Computed values

r2SCAN+D3(BJ) predicts that a 2D form of Pt3Hf2S7Se3 (Cm, #8) (2 ML) has an energy of cleavage of 0.36 J/m2.
r2SCAN+D3(BJ) predicts that a 2D form of HfS2 (R-3m, #166) (4 ML) has an energy of cleavage of 0.35 J/m2.
PET-OMat-S+D3(BJ) (machine-learned potential) gives a 2D form of CuSe2Cl (P21/c, #14) (1 monolayer) an energy of cleavage of 0.38 J/m2.
rVV10 gives a sheet of VSn3SSe7 (Cm) (2 layers) an energy of cleavage of 0.39 J/m2.
LDA predicts that a 2D form of 1T-CoSe2 (2 ML) has an energy of cleavage of 0.71 J/m2.
HSE06+D3 predicts that a sheet of SnGeSe4 (P21/m) (1 layer) has an energy of cleavage of 0.22 J/m2.
PET-OMat-S+D3(BJ) (machine-learned potential) gives a 2D form of ordered In0.25Ga0.75Se0.75S0.25 (Pm, #6) (2 ML) an energy of cleavage of 0.30 J/m2.
MACE-MPA-0+D3(BJ) (machine-learned potential) predicts that a 2D form of ordered Hf0.8Zr0.2SSe (Cm, #8) (1 monolayer) has an energy of cleavage of 0.44 J/m2.
r2SCAN+rVV10 predicts that a 2D form of TiHf2S5Se (Cm, #8) (3 ML) has an energy of cleavage of 0.34 J/m2.
rVV10 gives a 2D form of VSe2 (P63/mmc, #194) (4 ML) an energy of cleavage of 0.48 J/m2.
r2SCAN+D3(BJ) predicts that a 2D form of C2N2H5Cl (Cmc21, #36) (1 monolayer) has an energy of cleavage of 0.24 J/m2.
rVV10 gives a 2D form of CrTa2S6 (C2/m, #12) (2 ML) an energy of cleavage of 0.43 J/m2.